Simulation summary

With r²SCAN+rVV10, we obtain for the etch step (*Ge)2(*GeH)GeF + HF(g) + NH3(g) → (*Ge)(*GeH)GeF2 + *GeH + NH3(g) (HF breaking the Ge-Ge back bond, with NH3 as the proton's relay) on germanium (100) surface in the 2×1 reconstruction with one hydrogen atom at each end of every dimer (periodic slab with a lateral area of 1.28 nm²) a zero-point correction to the co-adsorption energy of both molecules before reaction of 0.15 eV and a zero-point correction to the reaction energy (from the separated reactants to the separated products) of 0.00 eV.

With HSE06-D3(BJ)//r²SCAN+rVV10, we obtain for the reaction [C6H6N]* + HfCl4 → Cl* + [C6H6N]HfCl3 at a full inhibitor layer of aniline (bound by aniline + OH* → C6H6N* + H2O; 3.9 per nm²), less one molecule per cell, on amorphous Ta2O5 with 4.7 OH/nm² (lateral cell area: 1.27 nm²) (remark: not checked against measurements; in the adsorbed product the ligand only bridges to the surface; one patch of a glass that a learned potential made; the slab has a lower form) a reaction energy (from the separated reactants to the adsorbed products) of -0.99 eV.